Calculated properties

Calculations on the (010) facet of GeSiN2O (Cm) (thickness t = 8.9 Å) with DFT-PBEsol yield an E_vac − E_VBM of 6.58 eV.
With PET-MAD-S 1.6 (machine-learned potential), we obtain for the Zr-Ti-Pb compound ZrTiPb2 (Pmma) (remark: doubtful) an isotropic shear modulus μ (Hill approximation) of 34.20 GPa, a Hill-averaged Young's modulus of 90.19 GPa and a ν_H of 0.319.
Calculations on lanthanum lutetium oxide (LaLuO3) (P21/m) with MACE-MPA-0 (machine-learned potential) (remark: without LO-TO splitting) yield a top zone-centre optical mode of 529 cm⁻¹.
With DFT-PBEsol, we obtain for the (001) facet of Li2HOI (Pnma) (thickness t = 9.7 Å) a slab thickness d between the centres of the outermost atoms of 9.044 Å and a shortest interatomic distance d_min of 0.972 Å.
With MACE-MPA-0 (machine-learned potential), we obtain for the (010) facet of iridium platinum oxide (IrPtO4) (Cmmm) (thickness t = 6.5 Å) a surface energy of 1.10 J/m^2.
Calculations on an ultrathin sheet of Mo4S6TeSe with WC (remark: doubtful) yield an E_vac − E_VBM of 5.95 eV.
With DFT-PBEsol, we obtain for a neutral F interstitial in GeSi3 (C2) (24-atom cell, Si-rich) an E_f of -2.38 eV.
With DFT-r2SCAN, we obtain for titanium tin oxide (TiSnO4) (I-4m2) a cell volume per atom of 12.6 Å^3/atom.
Calculations on Ti6CN5 (P2/m) with PET-MAD-S 1.6 (machine-learned potential) yield a bulk modulus K of 249 GPa.
Calculations on the (110) facet of RePtS2Te2 (Imm2) (thickness t = 10.2 Å) with PET-MAD-S 1.6 (machine-learned potential) yield a surface energy of 0.47 J/m^2.
With DFT-PBEsol, we obtain for Al6As3Sb2P (Cm) a cell volume per atom of 24.4 Å^3/atom.
Calculations on Nb2SnWS4Se4 (Pmm2) with PET-OMAD-S (machine-learned potential) (remark: doubtful: it includes the strain energy of another functional's geometry) yield an E_mix (ref. NbWS2Se2 and NbSnS2Se2, both Pmm2) of 48.89 meV/atom.
Calculations on the (100) facet of Pt-Co-Al compound PtCoAl (I4mm) (thickness t = 6.9 Å) with DFT-PBEsol yield a surface energy of 2.01 J/m^2.
Calculations on the (010) facet of Nb-W-Mo compound NbW2Mo3 (Amm2) (thickness t = 4.5 Å) with DFT-PBEsol yield a density of electronic states g(E) within roughly 0.2 eV on either side of the Fermi level of 1.120 states/eV per atom.
With revPBE, we obtain for the (11-20) facet of GeSi3C3Sn (P3m1) (thickness t = 5.0 Å) (remark: doubtful: it includes the strain energy of another functional's geometry) a surface energy of 0.96 J/m^2.
Calculations on a (110) film of FePt (about 11 Å thick ({100} on the underlying cubic axes), with Si for the outermost Fe) with DFT-PBE yield a net magnetization of 1.05 Bohr magnetons per atom.